crystal	space group	theory	remark	top optical phonon [cm⁻¹]
yttrium oxyfluoride (YOF)	Pbca	r2SCAN	without LO-TO splitting	592
SnSb3(PO4)4	Pm	r2SCAN	has imaginary modes; without LO-TO splitting	1134
RbBi3S5	Pnma	r2SCAN+rVV10	without LO-TO splitting	316
Rb6OBr4	R-3c	r2SCAN+rVV10	without LO-TO splitting	269
iridarsenite (iridium diarsenide)	-	r2SCAN	without LO-TO splitting	318
CoInTiS3	P21/m	r2SCAN	without LO-TO splitting	377
nickel germanide (NiGe)	P63/mmc	r2SCAN	without LO-TO splitting	321
CaTeF6	Fm-3m	r2SCAN	has imaginary modes; without LO-TO splitting	576